First-principles data

With DFT (r2SCAN), we obtain for N replacing C paired with a C-on-Si antisite defect in 4H-SiC (P6₃mc, no. 186) (4H polytype, -1 charge state, Si site with 4 C neighbors at 1.88–1.89 Å and C site with 4 Si neighbors at 1.88–1.90 Å) a Bader charge of C (mean over 3 atoms 4.3 Å from the defect's centre) of -2.76 e and a Bader charge of C (one atom 5.2 Å from the defect's centre) of -2.73 e.
With r2SCAN on r2SCAN+rVV10 geometries, we obtain for a C atom (bonded to 2 C and 2 Co) of intact adsorbed dicobalt hexacarbonyl tert-butylacetylene on clean NiSi(010) (Pnma setting, b the shortest axis) (coverage = 0.44/nm2) (remark: the thin slab distorts; the surface is metastable, as it has a lower form; partly dissociated, with a bond stretched by over 18%; a bond of the surface opens) a Bader charge of C (ground state) of -0.21 e, a Bader charge of C (with the core hole, counting its charge) of -1.12 e and an adsorbate's gain of Bader electrons with the core hole (which overstates the charge transfer) of 0.79.